Calculated properties

Compound, Space group, Functional, Total (electronic + ionic) dielectric constant, lab value
K₄BeAs₂, "R3̄m, #166", r2SCAN and r2SCAN+rVV10, 7.6, -
Mn₄B₂S₆O₂₅, "P3̄, #147", r2SCAN+U and HSE06, 6.5, -
Au₂S, "Pn3̄m, #224", DFT (r2SCAN), 6.9, -
SrZnOSe, "Cmc2₁, #36", DFT (r2SCAN), 10.4, -
ordered Mg₀.₂Cd₀.₈O, "I4/m, #87", DFT (r2SCAN), 24.5, -
NaAlSi3O8, P-1, DFT (r2SCAN), 5.7, "static permittivity 6.95 (low albite, 298 K)"
Y₃O₄Br, "Cmcm, #63", DFT (r2SCAN), 13.0, -
α-Bi₂B₈O₁₅, -, DFT (r2SCAN), 7.1, -